Formula & Case & Method & Remark & Stable defect charge at E$_{F}$ − E$_{V}$ = 0, with E$_{V}$ that of GaN [e] & Stable charge state at the CBM of GaN [e] \\
\hline
F on N's site with added H near the interface of Si3N4 on the polar faces of GaN & d = 6.1 Å into GaN, interface 1: Ga-polar GaN(0001)/Si$_{3}$N$_{4}$ & r2SCAN & one site in one model; shallow levels aren't counted & 3 & 1 \\